DFT results

an MFM capacitor at V = 0 (film: Pca21 Hf0.5Zr0.5O2 (001), both electrodes: W (110)) (8 cation planes thick, ordered alloy, bcc W strained to fit the film, abrupt single-domain model, polarization counted from cubic fluorite, with 1/6 O removed for each outermost cation at its top interface, polarized away from the top interface) was studied in RPBE on r²SCAN+rVV10 geometries (remark: not checked against measurements), where its out-of-plane electric field E_z inside the film (negative if antiparallel to P) equals 1.7 MV/cm.
Within TASK on r²SCAN+rVV10 geometries, an MFM capacitor at V = 0 (film: Pca21 Hf0.5Zr0.5O2 (001), both electrodes: Mo (110)) (8 cation planes thick, ordered alloy, bcc Mo strained to fit the film, abrupt single-domain model, polarization counted from cubic fluorite, with 1 O removed for each outermost cation at its top interface, polarized toward the top interface) (remark: not checked against measurements) is found to have an out-of-plane electric field E_z inside the film (negative if antiparallel to P) of -6.9 MV/cm.